When the (001) surface of BaMgO2 (Pnma) (6.0 Å film) is calculated with vdW-DF (remark: doubtful: it includes the strain energy of another functional's geometry), the surface energy σ is 1.1 J/m2.